- Ba4SiGeS4Se4 (Pm), -0.75% uniaxial strain along [010]: AM05 computed band gap 2.17 eV
- Cd3SbClI2 (Pm): PBEsol hole mass (harmonic mean over directions) 0.199 m_e, shear modulus (Hill average) 5.98 GPa, Young's modulus (Hill average) 15.92 GPa, Poisson's ratio (Hill average) 0.330, longitudinal speed of sound in a polycrystal 2.228 km/s
- Mo2NiPt (Pmm2): PBEsol (remark: without LO-TO splitting) highest zone-center phonon frequency 243 cm⁻¹
- Cd3HgPt4 (I4/mmm): PBEsol bulk modulus 171 GPa
- LiMgRbS2 (I-4m2): r²SCAN volume 23.3 Å³ per atom
- FePt5 (Cmmm): LDA density of states within about 0.2 eV of the Fermi level 1.079 states/eV per atom, spin polarisation near the Fermi level -18.84 %, largest spin moment on one atom 3.164 μB
- Pt2S3Se3Ti (Cm): rVV10 formation energy -0.65 eV per atom
- AlCuMo5Ru (Pmm2): PBEsol resistivity at 300 K 38.3 μΩ cm
- CuGe2PtSr (I-4m2): optB88-vdW computed band gap 0.00 eV
- Ga2MgSr (Fm-3m): PBEsol formation energy -0.28 eV per atom
- Hg4SSe3 (Pmmm): SevenNet-0 (machine-learned potential) formation energy -0.03 eV per atom
- AuCu2Sn (I-4m2): mBEEF (remark: doubtful) mean Fermi velocity 9.451 10⁵ m/s
- In5GaSb5As (P3m1): revM06 volume 32.4 Å³ per atom
- BN4PSi (R3): PBEsol computed band gap 4.11 eV
- Ge2MgO8Zn3 (Cm): PBEsol volume 9.6 Å³ per atom
- O12Pb3Sr4Zr (P-1), biaxially strained by +1.6% in the (010) plane: PBEsol volume 14.6 Å³ per atom
- CaK2S4Ti (P2/m): BEEF-vdW mean electron effective mass 0.87 electron masses
- LaO (Fm-3m): PBEsol volume 16.5 Å³ per atom
- FeLiO6SnZr (R3): PBEsol (remark: not the ground state; doubtful) hole mass (harmonic mean over directions) 2.485 m_e
- Ba2O5Y2 (C2/m): r²SCAN lowest optical phonon at the zone centre (negative if imaginary) 86.55 cm⁻¹, mean lattice thermal conductivity at 300 K 4.778 W/(m K), mean lattice thermal conductivity at 300 K with a single isotope of each element 4.786 W/(m K)
- HIK2S (P21/m): r2SCAN+D3(BJ)-ATM formation energy -1.33 eV per atom
- Au2C2N2OS (Pm): r2SCAN+D3(BJ) volume 17.6 Å³ per atom
- NOF (P212121), at 3 GPa: M11-L (remark: doubtful: the cells may differ in a second way, such as a distortion that only some of them made, so their differences needn't come from the stated change) computed smallest direct gap 3.373 eV
- Al6As5P (C222): LDA (remark: doubtful) mean electron effective mass 0.38 electron masses